Computed values

Compound	Symmetry	System	Functional	Remark	Result
Te₄O₄SeS₃	Cm	-	HSE06+D3	-	average nearest-neighbor distance around Se (CN = 2) 2.604 Å; average nearest-neighbor distance around S (CN = 2) 2.485 Å
Ta₄IrPdNi₂Si₈	Cm	-	DFT (r2SCAN)	-	computed band gap Eg 0.0 eV
MgCu5	P6/mmm	Zn substituting for Mg, 1 in 6	MS-B86bl	-	DOS near EF (about ±0.4 eV) 0.331 states/eV per atom
Ag3Cu4	Cm	-	EAM (force field)	without LO-TO splitting	highest-frequency Γ mode without LO–TO splitting 241 cm-1
Cs2PdH2	Pnnm	-	DFT (PBEsol)	-	B0 12 GPa
titanium ditelluride	P6₃mc	-	r²SCAN+D3(BJ)	-	DOS near EF (about ±0.2 eV) 0.436 states/eV per atom
intermetallic FeCu₈(100)	I4/mmm	7.6 Å thick layer	HSE12	not the ground state; doubtful	spin polarisation near the Fermi level -0.91 %
intermetallic GdCu₂In	-	slab cut parallel to the (110) plane, ~9 Å thick, outermost Gd replaced by Ti	DFT (r2SCAN)	-	magnetic moment 1.0 μ_B/atom
intermetallic PdIn₆	P4/mmm	neutral antisite In on the Pd sublattice (In_Pd), supercell size: 28 atoms	DFT (r2SCAN)	-	average nearest-neighbor outward relaxation at the defect site 0.182 Å; maximum host-atom displacement Δr_max 0.187 Å
FeNi4Zn3	P4/mmm	Pt substituting for Ni (next to 4 Ni and 8 Zn), 6.25% Pt	DFT (PBEsol)	-	DOS near EF (about ±0.4 eV) 0.563 states/eV per atom; spin polarisation near the Fermi level -25.56 %; total magnetic moment per cell 13.31 μB; maximum local spin moment 2.632 μB
Ta₂InSe₂S₂	Imm2	-	r²SCAN+SOC	doubtful: it includes the strain energy of another functional's geometry	E_f -1.0 eV/atom
durangite (NaAlAsO₄F)	-	(010) facet, 8.5 Å thick layer	hybrid DFT (HSE06)	-	CBM depth below vacuum 3.6 eV
intermetallic Co₂CuAg₄Al	P4mm	-	BEEF-vdW	-	DOS near EF (about ±0.4 eV) 0.726 states/eV per atom; maximum local spin moment 1.795 μB
intermetallic VMoPt₁₄	P4/mmm	neutral Pt vacancy (Vac_Pt) (site 4 of 5), relative to the pure elements, supercell of 32 atoms	DFT (r2SCAN)	-	formation energy 1.2 eV
lanthanum bismuth telluride La₃BiTe₂	C2/m	-	DFT (PBEsol)	-	B0 59 GPa
lithium palladium bromide Li₂PdBr₆	P3̄1m	free-standing 2D crystal, 3-layer-thick film	HSEsol	-	CBM depth below vacuum 5.7 eV